Simulation summary

The Ru interstitial in trigonal Te [P3121] was studied in DD-RSH-CAM (remark: an unsure finite-size correction; a lower state may be missing; spin-orbit coupling matters here, and is left out; less sure for a partly filled d or f shell; a charge may not be stable; this method missed its lab check), where its (0/+1) charge transition level below the CBM equals 0.23 eV and its (-1/0) charge transition level below the CBM equals 0.01 eV.

Al on Sc's site next to a vacancy of O in cubic Sc2O3 [Ia-3] (in its lowest form at each charge) was studied in HSE06 hybrid DFT (remark: the supercell may bias an open shell's anisotropy; not checked against measurements), where its change in charged-state formation energy at E_F = VBM, q = +1, hydrostatic ΔV/V = -1.5% equals -126 meV, its change in charged-state formation energy at E_F = VBM, q = +1, hydrostatic ΔV/V = +1.5% equals 114 meV, its ΔE_f at -2% biaxial strain in the (001) plane, lowest-energy defect orientation, q = +1, E_F = E_VBM equals -182 meV, its ΔE_f at +2% biaxial strain in the (001) plane, lowest-energy defect orientation, q = +1, E_F = E_VBM equals 190 meV, its formation energy at -1% strain under [110] uniaxial stress relative to the unstrained crystal, charge state +1, energetically most favourable orientation, Fermi level at the valence band maximum equals -53 meV and its formation energy at +1% strain under [110] uniaxial stress relative to the unstrained crystal, charge state +1, energetically most favourable orientation, Fermi level at the valence band maximum equals 31 meV.

Within r²SCAN+rVV10, a polar o-phase (Pca21) Hf0.5Zr0.5O2 (111) layer between two grounded Pt (111) contacts (6 cation planes thick, ordered alloy, fcc Pt strained to fit the film, abrupt single-domain model, polarization counted from cubic fluorite, with Al in place of all the outermost cations and 1/2 O removed for each outermost cation at its top interface, at the bottom electrode) (remark: this method missed its lab check; an electrode reconstructed; includes any change in the interface's bonding) is found to have a change in the interfacial barrier E_C − E_F on ferroelectric switching (P away from minus toward the electrode) of 0.11 eV and an effective screening length of 0.015 angstrom.

gaseous Ir(CO)2(NO) (name: dicarbonyl(nitrosyl)iridium) was studied in binary-encounter-Bethe (BEB) theory on Hartree-Fock orbitals with an ωB97M-V threshold (remark: not checked against measurements), where its total ionisation cross section σ_ion for 10 eV electrons equals 0.168 Å².

Within G0W0@ωB97X-D3(BJ)//ωB97X-D3(BJ), gaseous Cu(nacnac)(SMe2) (name: (dimethyl sulfide)(N,N'-dimethyl-2,4-pentanediiminato)copper) (remark: not checked against measurements) is found to have an electron binding energy of occupied level 1, numbered downward from the highest with degenerate levels taken together of 6.4 eV, an electron binding energy of occupied level 2, numbered downward from the highest with degenerate levels taken together of 6.6 eV, an electron binding energy of occupied level 3, numbered downward from the highest with degenerate levels taken together of 7.4 eV, an electron binding energy of occupied level 4, numbered downward from the highest with degenerate levels taken together of 7.8 eV, an electron binding energy of occupied level 5, numbered downward from the highest with degenerate levels taken together of 7.9 eV and an electron binding energy of occupied level 6, numbered downward from the highest with degenerate levels taken together of 8.1 eV.

A defect pair of N incorporated on the O sublattice and the H interstitial in bixbyite In2O3 [Ia-3] (overall spin moment 0 μB when the defect charge is +2, 1 μB when it is +1, metastable arrangement when it is +2) was studied in HSE06 hybrid DFT (remark: one charge is never the lowest (negative U); a lower electronic state was found; one vibration describes it poorly; from an extrapolated curve; such values missed their lab check), where its Huang-Rhys parameter for charge state +1, from the relaxed geometry of charge state +2 equals 89.

Within PBEsol on HSE06 geometries, Ru incorporated on the Ti sublattice in rutile (TiO2) (charge -1, spin 1/2, about D2h symmetry, nucleus: O with 2 Ti at 1.93 to 1.94 Å and 1 Ru at 2.00 Å, 2.0 Å from the atom with the most spin, mean of 2 alike) is found to have a ¹⁷O A_iso of 1.93 MHz, a uniaxial hyperfine constant b of the oxygen-17 nucleus (A∥ = a + 2b) of -6.94 MHz, a nuclear quadrupole coupling constant of ¹⁷O of -2.90 MHz and a site spin magnetisation (Voronoi-cell integration) of 0.052 electrons.

Within RPBE, CdSe [P63mc] (hexagonal wurtzite, tensile loading parallel to [2-1-10], cell otherwise free to deform) (remark: the same calculation in r2SCAN missed its lab check) is found to have an ideal strength in tension (first peak of the true stress vs. strain curve) of 5.08 GPa.

Within r2SCAN meta-GGA, He bound to the Ti vacancy in TiAlN2 [I41/amd] (He neighboring 6 N, after a single Al hop from its own site to one normally held by Ti) (remark: rough, from a coarse k-mesh) is found to have a V_rel of -1.6 Å³.

atomic N adsorbed on fluorinated α-Al2O3(0001), with 5.1 terminal F and 5.1 bridging F per nm² (adsorbate loading of 0.73 per nm²) was studied in HSE06-D3//r²SCAN+rVV10 (remark: not checked against measurements; a bond of the surface opens), where its adsorption energy E_ads (negative = exothermic) equals -0.17 eV and its energy of adsorption from half an isolated N2 molecule equals 4.73 eV.

A Zn atom (bonded to 4 O at 1.92 to 2.00 Å) (the lower in coupling of 2 such) in amorphous In-Zn-O with In:Zn = 1:3 (no defects, quench #7) was studied in HSE06 on r²SCAN geometries (remark: such values missed their lab check; a learned potential made the glass), where its ⁶⁷Zn quadrupole coupling C_Q (eQV_zz/h) equals 16.8 MHz.

O vacancy with added S near the amorphous La2O3/amorphous SiO2 interface (1.8 Å into the a-La2O3 from interface 1) was studied in r2SCAN meta-GGA (remark: one site in one model; the defect moves or rebonds away from this site; a lower structure may be missing; the passivant doesn't stay bonded at the defect; includes a wider rearrangement of the stack; an unsure charge correction; its depth differs with its charge; not checked against measurements), where its binding energy of S relative to a free S atom (positive if bound), Fermi level at the VBM of amorphous La2O3 equals 10.44 eV.

Within GGA-PBEsol, P on Se's site next to Ta on W's site in 2H-WSe2 [P63/mmc] (2H polytype, at the measured lattice, charge 0, Cs symmetry, local vibrational mode: the 2nd highest of 3) is found to have a harmonic vibrational frequency of 352 cm^-1.

The band of the bend of OH bonded to two Hf (mixed with the symmetric Hf-O stretch of OH bonded to two Hf; the 5th highest in wavenumber of 5 such; 2 modes per cell) at the reacting site before the step O-H* + MoO2Cl2 → O-MoO2Cl* + HCl on amorphous HfO2 with 6.7 OH per nm² (1.2 nm² cell) was studied in GGA-PBEsol (remark: not checked against measurements; one small patch, and a learned potential made the glass; less sure, as it couples to atoms that were held), where its IR band intensity per simulation cell (electric field along the surface normal) equals 23 km/mol.

An O atom (bonded to 1 In, 1 Ga and 1 Zn; 3.28 Å from the defect) at an O vacancy holding one H (charge -1; as H on metal; the missing O was bonded to 2 In, 1 Ga and 1 Zn; nearest metals Ga at 1.8 Å, In at 2.1 Å, In at 2.2 Å, Zn at 2.2 Å and In at 3.5 Å) in In-Ga-Zn oxide (amorphous, 5:1:3 metal atomic ratio) was studied in r2SCAN meta-GGA (remark: such values missed their lab check; a learned potential made the glass; it may ionize in a larger cell; metals trap two of the electrons, and in HSE06 such forms are almost never as stable as charge +1), where its C_Q(¹⁷O) equals 4.52 MHz and its EFG tensor asymmetry equals 0.22.

Within RPBE//rev-vdW-DF2, the reaction RuF5* + Al* → RuF4* + AlF* on Al-terminated RuAl(100) precovered with 14.9 Al per nm² (1.07 nm² cell) (remark: the surface itself rearranges; the layer is metastable; the clean surface's value is doubtful; the barrier may be too low, as DFT didn't follow the whole path; further bonds break past the saddle) is found to have a difference in gas-referenced transition-state energy between the covered and clean surfaces (covered − clean) of 0.82 eV.

wurtzite-structure AlN containing 4.17 at.% calcium and 4.17 at.% tin relative to total cations (σ = 0, Al44Ca2Sn2N48 SQS (one configuration), homogeneous P reversal, wurtzite → h-BN-like → inverted wurtzite) was studied in r²SCAN+rVV10 (remark: not checked against measurements), where its ferroelectric switching barrier equals 236.0 meV per formula unit, its energy of the polarization-reversed state with respect to the starting state, for a fixed dopant arrangement equals 4.0 meV per formula unit and its spontaneous polarization P_s (half the switched charge along c) equals 130.9 μC/cm².

A defect pair of C at a substitutional site and Pt at a substitutional site in diamond cubic Si (lowest formation energy configuration for each q) was studied in DD-r²SCAN, where its (-1/0) charge transition level above the VBM equals 0.91 eV, its dε(0/-1)/dP, referenced to the VBM equals 2 meV/GPa and its d(E_C − E_T)/dp, 0/-1 level equals -19 meV/GPa.

One impact of a neutral 25 eV Ar atom on α-cristobalite SiO2(101) with 4.9 single silanols per nm², after adding 2.5 HF per nm² (incident along the normal, on a line that passes 1.30 Å from O 1.1 Å below the top and 0.26 Å from Si 2.1 Å below the top, slab at 0 K) was studied in r²SCAN molecular dynamics (remark: not checked against measurements; one trajectory, not a mean), where its no. of slab bonds still broken at the end equals 0.00.

Within HSE06 (relaxed in HSE06), Cl_i in a-In-Ga-Zn-O (In:Ga:Zn = 1:1:2) (mean value over the sites) (remark: a learned potential made the glass; not checked against measurements; a lower hop is often missed; one hop doesn't show how mobile it is) is found to have a lowest barrier to a single site-to-site hop of Cl, q = -1 of 1.52 eV.

Al(acac)I2 adsorbed on Al-terminated Ni2Al3(10-11) (acac: acetylacetonate) was studied in optB88-vdW//rev-vdW-DF2 (remark: the same calculation in rev-vdW-DF2 missed its lab check; some starts fell apart, so it may be short-lived), where its E_ads (negative if bound) equals -3.02 eV and its formation energy referenced to solid Al and gas-phase CH4, H2O, HI and H2 equals -2.01 eV.

Within r²SCAN with HSE06 band edges, Au on Al's site in ScAl7N8 [Cm] (an ordered alloy, on the 2a site with 4 N neighbours at a mean 1.91 Å, in the growth that favours it most, with chemical potentials relative to the elements of 0 eV for Au and -2.23 eV for Al) (remark: the host itself is unstable; the chemical potentials are unsure; the defect may not keep this charge in a larger cell; an unsure finite-size correction; not checked against measurements) is found to have a defect formation energy at the valence band maximum (q = +3) of 3.93 eV.

Within ωB97X-V, the product complex of the gas-phase ligand exchange WOF4 + Ga(CH3)3 → WO(CH3)F3 + Ga(CH3)2F (singlet) is found to have a d(Ga–F) for the bond formed by the reaction of 1.94 angstrom and a Ga-F Mayer bond order (bond formed by the reaction) of 0.49.

Within rev-vdW-DF2, atomic carbon adsorbed as a layer on Rh(100) (supercell area of 1.16 nm²) is found to have a work function at a coverage of 6.9 per nm² of 5.80 eV, an average net Bader charge on each adsorbate at 6.9 nm^-2 of -0.56 e, a work function at a coverage of 8.6 per nm² of 5.73 eV, an average net Bader charge on each adsorbate at 8.6 nm^-2 of -0.54 e, a work function at a coverage of 10.3 per nm² of 5.68 eV and an average net Bader charge on each adsorbate at 10.3 nm^-2 of -0.53 e.

Within r²SCAN+rVV10, an N-Al2Ga dangling bond near the polar Al0.25Ga0.75N/SiO2 interfaces (0.8 Å into the Al0.25Ga0.75N from interface 2, the N face, (000-1), of Al0.25Ga0.75N against SiO2, total charge 0, reaction: N-H + H′2 → N-H′ + HH′) (remark: one path at one site in one model; not checked against measurements) is found to have an E(initial) w.r.t. isolated passivated site (q = 0) + gas-phase H2 of 0.47 eV, an E(TS) w.r.t. isolated passivated site (q = 0) + gas-phase H2 of 1.98 eV and an E_FS relative to isolated neutral passivated site + H2(g) of 0.47 eV.

heavily doped GaAs (F-43m) with 1.56% substitution of Ga by Y ([Y] = 3.4×10²⁰ cm⁻³) (periodically doped with neutral impurities, r2SCAN cell parameters from before doping, excluding SOC) was studied in r2SCAN meta-GGA (remark: not checked against measurements), where its doping-induced valence band edge shift (aligned at the host cores) equals -0.028 eV, its VBM spectral weight equals 99 %, its VBM weight on Y equals 1.6 %, its change in CBM energy due to doping, with the host atom cores as reference equals 0.018 eV, its unfolded spectral weight of the conduction band minimum equals 95 % and its yttrium character of the conduction band edge equals 0.1 %.

Within GGA-PBEsol, polar orthorhombic (Pca21) ZrO2 with Sn on 6.25% of the cation sites (single-domain (001) epitaxial film at -2% in-plane biaxial strain, single Zr30Sn2O64 SQS, 1 ∥ long axis, 3 ∥ polarization defined relative to the fluorite phase) (remark: not checked against measurements) is found to have an elastic constant C44 of 86 GPa, an elastic constant C55 of 92 GPa and an elastic constant C66 of 137 GPa.

the gas-phase dissociation Co(NMe2)2 → Co(NMe2) + NMe2 was studied in CCSD(T)//ωB97X-D3(BJ) (remark: not checked against measurements; a ground state's spin is unsure), where its dissociation energy at 0 K equals 3.15 eV.

the product complex of the gas-phase protolysis TaH2(CH3O)Cp2 + CH3OH → TaH(CH3O)2Cp2 + H2 (singlet) was studied in PW6B95-D3(BJ)//ωB97X-D3(BJ) (remark: not checked against measurements), where its ΔH(298 K) relative to separated reactants equals -56.6 kJ mol⁻¹.

W substituted on the Sc site at the Al3Sc (L1₂) Σ11 (113)[1-10] symmetric tilt boundary (0.9 solutes per nm² of boundary) was studied in RPBE (remark: not checked against measurements), where its most-stable-site segregation energy, bulk Al3Sc same-site reference, negative when bound equals -0.80 eV.

the reaction Ru(dmpd)2* + H* → Ru(dmpd)* + Hdmpd* on Ru(0001) precovered with 5.0 H per nm² (1.59 nm² cell, Hdmpd: 2,4-dimethyl-1,3-pentadiene, dmpd: 2,4-dimethylpentadienyl) was studied in RPBE//rev-vdW-DF2 (remark: the search may have missed a lower arrangement of the layer; the clean surface's value is doubtful; the clean surface was searched harder than the layer; only an estimate, as no saddle converged; the clean surface's cell may differ in width), where its difference in gas-referenced transition-state energy between the covered and clean surfaces (covered − clean) equals 0.38 eV.

Within rev-vdW-DF2, an ordered monolayer of the phosphonic acid C11H23O3P (R-PO(OH)2 → RPO3H* + ½ H2, R = undec-10-enyl) on bare Ir(111) substrate (areal density 4.49 nm⁻², 2-molecule supercell) (remark: not checked against measurements) is found to have a bare-surface work function Φ_0 of 5.78 eV.